DFT results

We ran r²SCAN+rVV10 on vacancy-ordered double perovskite potassium hexaiodoplatinate (Fm-3m) and found that its magnetization M is 0.00 Bohr magnetons per atom.
When SrGaSiH (P3m1) is calculated with r²SCAN, the heat of formation is -0.51 eV atom⁻¹.